| Crystal | Symmetry | Case | Theory | Volumetric strain [%] |
|---|---|---|---|---|
| BaF2 | P6_3/mmc | at 8 GPa | r2SCAN meta-GGA | -9.456 |